Simulation summary

We ran ωB97M-V/SMD//B3LYP-D4 on the aqueous cleavage of the Ge-Si bond of Ge(GeH3)(SiH3)(OH)-SiH3 (a cluster model of SiGe) by OH⁻ (3 further explicit waters, etchant at 1 mol/L, associative path) (remark: this method missed its lab check; ωB97M-V's barriers for Ge and SiGe are far above those from measured etch rates) and found that its Gibbs free energy barrier at 25 °C (largest rise from the reactants or any preceding minimum) is 88.3 kJ/mol, its log10 of the pseudo-first-order Eyring rate constant per bond in s⁻¹ at 25 °C and 1 mol/L etchant is -2.7 and its log10 k<sub>Eyring</sub> (second order, per bond, k in L mol⁻¹ s⁻¹, dilute limit, 25 °C) is -2.7.

When the aqueous cleavage of the Si-O bond of Si(OSiH3)(OH)2-OH (a cluster model of SiO2) by HF (3 further explicit waters, etchant at 1 mol/L, an alternative to the lowest path found, associative path) is calculated with ωB97M-V/C-PCM//B3LYP-D4 (remark: this method missed its lab check), the Gibbs free energy barrier at 25 °C (largest rise from the reactants or any preceding minimum) is 73.7 kJ/mol.